Calculated properties

Compound & Space group & Case & Functional & Result \\
\hline
CoAl & P3m1, #156 & - & WC & average DOS within approximately ±0.2 eV of the Fermi level 0.890 states/eV per atom; average Fermi velocity 2.435 10⁵ m/s; spin polarisation in the vicinity of the Fermi level -41.54 %; maximum atom-resolved spin moment 1.241 Bohr magnetons \\
CdCuAl$_4$O$_8$ & F$\bar{4}$3m, #216 & +2% equibiaxial strain in (001), other strain components zero & SevenNet-0 (machine-learned potential) & E$_{strain}$ 9.226 meV per atom; average of the two in-plane principal stresses (tension taken as positive) 6.845 GPa \\